Calculated properties

formula  space group  case  functional  HSE06+TS exfoliation energy [meV/Å^2]
monoclinic Mg$_2$In$_2$Se$_5$  Pm, #6  scheme: MBD-FI, parts: layers  HSE06+TS (on r2SCAN+rVV10's structures)  30.7